{"compound": "CuAuSb4", "space_group": "P21/c, #14", "method": "r²SCAN", "interband part of Im ε(ω) at a photon energy of 0.5 eV": 68, "interband part of Im ε(ω) at a photon energy of 0.75 eV": 43, "interband part of Im ε(ω) at a photon energy of 1 eV": 39, "interband part of Im ε(ω) at a photon energy of 1.25 eV": 46, "interband part of Im ε(ω) at a photon energy of 1.5 eV": 49, "interband part of Im ε(ω) at a photon energy of 2 eV": 32}
{"compound": "HfZr2Ir3", "space_group": "Immm, #71", "method": "r²SCAN", "interband part of Im ε(ω) at a photon energy of 0.5 eV": 53, "interband part of Im ε(ω) at a photon energy of 0.75 eV": 47, "interband part of Im ε(ω) at a photon energy of 1 eV": 25, "interband part of Im ε(ω) at a photon energy of 1.25 eV": 23, "interband part of Im ε(ω) at a photon energy of 1.5 eV": 24, "interband part of Im ε(ω) at a photon energy of 2 eV": 25}
{"compound": "Sr2Pt3Zn", "space_group": "P63/mmc, #194", "method": "r²SCAN", "interband part of Im ε(ω) at a photon energy of 3 eV": 13, "interband part of Im ε(ω) at a photon energy of 5 eV": 6.1}
{"compound": "HfNbIr6", "space_group": "P4/mmm", "method": "r²SCAN", "interband part of Im ε(ω) at a photon energy of 0.5 eV": 32, "interband part of Im ε(ω) at a photon energy of 0.75 eV": 26, "interband part of Im ε(ω) at a photon energy of 1 eV": 30, "interband part of Im ε(ω) at a photon energy of 1.25 eV": 38, "interband part of Im ε(ω) at a photon energy of 1.5 eV": 23, "interband part of Im ε(ω) at a photon energy of 2 eV": 25}
{"compound": "LaCuSn", "space_group": "P63/mmc", "method": "r²SCAN", "interband part of Im ε(ω) at a photon energy of 0.5 eV": 5.6, "interband part of Im ε(ω) at a photon energy of 0.75 eV": 13, "interband part of Im ε(ω) at a photon energy of 1 eV": 44, "interband part of Im ε(ω) at a photon energy of 1.25 eV": 31, "interband part of Im ε(ω) at a photon energy of 1.5 eV": 25, "interband part of Im ε(ω) at a photon energy of 2 eV": 13}
{"compound": "SrZr3N4", "space_group": "R-3m, #166", "method": "r²SCAN", "interband part of Im ε(ω) at a photon energy of 0.5 eV": 6.6, "interband part of Im ε(ω) at a photon energy of 0.75 eV": 9.4, "interband part of Im ε(ω) at a photon energy of 1 eV": 30, "interband part of Im ε(ω) at a photon energy of 1.25 eV": 12, "interband part of Im ε(ω) at a photon energy of 1.5 eV": 5.7, "interband part of Im ε(ω) at a photon energy of 2 eV": 1.2}
{"compound": "TiIr4Zn2Ge", "space_group": "P4/mmm, #123", "method": "r²SCAN", "interband part of Im ε(ω) at a photon energy of 3 eV": 20, "interband part of Im ε(ω) at a photon energy of 5 eV": 10}
{"compound": "Zr4RhPd", "space_group": "P4/mcc, #124", "method": "r²SCAN", "interband part of Im ε(ω) at a photon energy of 3 eV": 13, "interband part of Im ε(ω) at a photon energy of 5 eV": 9.0}
{"compound": "Sc3Mg", "space_group": "Immm, #71", "method": "r²SCAN", "interband part of Im ε(ω) at a photon energy of 0.5 eV": 64, "interband part of Im ε(ω) at a photon energy of 0.75 eV": 37, "interband part of Im ε(ω) at a photon energy of 1 eV": 23, "interband part of Im ε(ω) at a photon energy of 1.25 eV": 18, "interband part of Im ε(ω) at a photon energy of 1.5 eV": 24, "interband part of Im ε(ω) at a photon energy of 2 eV": 17}
{"compound": "LaZn2Ga2", "space_group": "I4/mmm, #139", "method": "r²SCAN", "interband part of Im ε(ω) at a photon energy of 3 eV": 18, "interband part of Im ε(ω) at a photon energy of 5 eV": 8.1}
{"compound": "Mg3Au4In4", "space_group": "Immm", "method": "r²SCAN", "interband part of Im ε(ω) at a photon energy of 3 eV": 7.6, "interband part of Im ε(ω) at a photon energy of 5 eV": 2.6}
{"compound": "pyrochlore iridate Lu2Ir2O7", "method": "r²SCAN", "interband part of Im ε(ω) at a photon energy of 3 eV": 0.48, "interband part of Im ε(ω) at a photon energy of 5 eV": 2.5}
{"compound": "SmCuIn", "space_group": "P-62m, #189", "method": "r²SCAN", "interband part of Im ε(ω) at a photon energy of 3 eV": 15, "interband part of Im ε(ω) at a photon energy of 5 eV": 7.1}
{"compound": "Ba2NiRhIn4", "space_group": "Amm2", "method": "r²SCAN", "interband part of Im ε(ω) at a photon energy of 3 eV": 12, "interband part of Im ε(ω) at a photon energy of 5 eV": 5.9}
{"compound": "ScNiPtIn", "space_group": "F-43m", "method": "r²SCAN", "interband part of Im ε(ω) at a photon energy of 3 eV": 8.9, "interband part of Im ε(ω) at a photon energy of 5 eV": 7.4}
{"compound": "La3RhAl3Si2", "space_group": "P-62m, #189", "method": "r²SCAN", "interband part of Im ε(ω) at a photon energy of 0.5 eV": 7.6, "interband part of Im ε(ω) at a photon energy of 0.75 eV": 19, "interband part of Im ε(ω) at a photon energy of 1 eV": 21, "interband part of Im ε(ω) at a photon energy of 1.25 eV": 19, "interband part of Im ε(ω) at a photon energy of 1.5 eV": 26, "interband part of Im ε(ω) at a photon energy of 2 eV": 25}